Calculated properties

Compound	Case	Theory	Remark	¹⁷O C_Q [MHz]
amorphous InGaZnO4 (cooled at 3 K/ps)	O atom (bonded to 1 In and 2 Ga; 3.11 Å from the defect) at an O vacancy holding one H (charge +1; as H on metal; the missing O was bonded to 3 In; nearest metals In at 1.9 Å, In at 2.2 Å, In at 2.3 Å, Ga at 2.9 Å and Ga at 3.5 Å)	HSE06 on r2SCAN geometries	such values missed their lab check; a learned potential made the glass	5.37